Computed values

hafnia (Pbcn) | HSE06 | heat of formation -3.62 eV atom⁻¹ [measured: HfO2 (phase not stated): formation enthalpy -271 kcal/mol (298 K)]